DFT results

Q: What does HSE06 give for Bi substituting for Se (next to 1 Cd, 2 Hg and 1 Zn) in Cd2HgZn3Se6 (Cm) (1 in 18)?
A: The substitution energy E_sub is 2.55 eV.

Task: estimate the r2SCAN result for Lu at the Pb position (site 2 of 2) in red lead (Pbam) (1-in-12 replacement).
Answer: substitution energy E_sub -4.43 eV

Q: What does mBEEF give for Si at the Ge position in TiGeO4 (P21212) (1-in-8 replacement) (remark: doubtful: it includes the strain energy of another functional's geometry)?
A: The substitution energy E_sub is -2.61 eV.

Q: What does r2SCAN give for Mn substituting for Ru in Ta2W2Ru (I4/mmm) (1 in 5) (remark: doubtful: a missing or small moment may come from starting with too little spin, or none)?
A: The substitution energy E_sub is 0.54 eV.

Q: What does r2SCAN give for As at the O position (site 2 of 2) in behoite (BeH2O2) (1-in-16 replacement) (remark: doubtful: the cell isn't fully relaxed)?
A: The substitution energy E_sub is 6.94 eV.

Task: estimate the optPBE-vdW result for Li substituting for Au in Ta2AuAl (Immm) (1 in 9) (remark: doubtful: it includes the strain energy of another functional's geometry).
Answer: substitution energy E_sub 1.44 eV

Task: estimate the SCAN+rVV10 result for Sn at the Bi position in CsNaTlBi (R3m) (1-in-8 replacement) (remark: doubtful: it includes the strain energy of another functional's geometry).
Answer: substitution energy E_sub 0.88 eV

Task: estimate the vdW-DF3-opt1 result for La at the Ba position in barium yttrium oxide (Cmcm) (1-in-4 replacement).
Answer: substitution energy E_sub -0.29 eV

Task: estimate the r2SCAN result for Be at the Si position in C54-titanium disilicide (1-in-24 replacement).
Answer: substitution energy E_sub 1.14 eV

Q: What does PBEsol give for Cu at the Ag position in SrScAgTe3 (P21/m) (1-in-4 replacement)?
A: The substitution energy E_sub is 0.15 eV.

Task: estimate the PET-OMat-S (machine-learned potential) result for Sn at the As position in ZrPt5As (P4/mmm) (1-in-4 replacement).
Answer: substitution energy E_sub -0.27 eV

Q: What does HSE06 give for P at the Sb position in CdSb2 (P-3m1) (1-in-18 replacement) (remark: doubtful: it includes the strain energy of another functional's geometry)?
A: The substitution energy E_sub is 0.39 eV.